{"formula": "Sb in Cu at 250 °C and −1.5 GPa", "xc": "PBEsol energies in the five-frequency model", "remark": "positive pressure is hydrostatic tension", "solute diffusion activation energy [eV]": 1.80}